Simulation summary

(100) ordered TaAs$_{0.5}$P$_{0.5}$ surface (Imm2, orthorhombic), thickness t = 5.0 Å
functional: PBEsol
work function φ: 4.7 eV

(010) orthorhombic InS surface, thickness t = 10.7 Å
functional: LDA
work function φ: 4.5 eV

(100) ordered Hf$_{0.5}$Ti$_{0.5}$N surface (P4/nmm, tetragonal), thickness t = 7.8 Å
functional: PBEsol
work function φ: 3.1 eV

(11$\bar{2}$0) Al$_{2}$AsBi surface (R3m, rhombohedral), thickness t = 6.4 Å
functional: PBEsol
work function φ: 4.8 eV

η-AuSn4 (Ccce), (001) surface, 9.8 Å film
functional: PBEsol
work function φ: 4.4 eV

B2 RhAl (Pm-3m), (110) surface, 4.2 Å film
functional: optB86b-vdW
work function φ: 5.0 eV

TiNbSi4 (Pmma), (100) surface, 7.1 Å film
functional: PBEsol
work function φ: 4.5 eV

(010) ordered Hf$_{0.5}$Ti$_{0.5}$Si$_{0.5}$Ge$_{0.5}$ surface (Pm, monoclinic), thickness t = 5.5 Å
functional: PBEsol
work function φ: 4.0 eV